| crystal | case | theory | length of the N-H bond being cleaved [Å] | Mayer bond order of the breaking N–H bond | r(Ir–N) for the bond being formed [Å] | Mayer bond order of the developing iridium–nitrogen bond | r(Ir–H) for the bond being formed [Å] | Mayer bond order of the developing iridium–hydrogen bond |
|---|---|---|---|---|---|---|---|---|
| transition state of the gas-phase oxidative addition IrCp + NH3 → IrH(NH2)Cp | triplet pathway | ωB97X-D3(BJ) | 1.41 | 0.40 | 2.02 | 0.72 | 1.68 | 0.60 |